Calculated properties

RbNaMo₃O₁₀ in Pnma by r²SCAN -> calculated direct gap Eg^dir 3.35 eV